Q: What does Boltzmann equation in r²SCAN give for half-Heusler TiNiGe (space group F-43m) (temperature: 300)?
A: The orientationally averaged κ_lat at 300 K from r2SCAN is 26.1 W/m·K, the smallest principal value of the lattice thermal conductivity tensor at 300 K from the Boltzmann transport equation with r²SCAN is 26.09 W/m·K, the highest-to-lowest directional ratio of lattice thermal conductivity κl at 300 K obtained by solving the BTE with r2SCAN force constants is 1.00, the mean relative phonon linewidth at 300 K (BTE, r2SCAN) is 0.30 % and the fractional contribution of intermode tunnelling to κph at T = 300 K from the phonon Boltzmann equation in r2SCAN is 0.30 %.

Task: estimate the HSE06 result for B2FeO4 (space group I-4).
Answer: atomic volume 8 A^3/atom